Calculated properties

One impact of a neutral 25 eV Cl atom on clean monoclinic HfO2(-111) surface (normal incidence (θ = 0°), target point 0.1 Å from the highest Hf atom, passing 1.69 Å from O at top level and 0.10 Å from Hf 0.9 Å beneath the top, slab held at 0 K) was studied in r²SCAN molecular dynamics (remark: not checked against measurements; the total energy wasn't well conserved; one trajectory, not a mean), where its KE of reflected Cl equals 10.21 eV and its E_out/Ein for reflected Cl equals 40.8 %.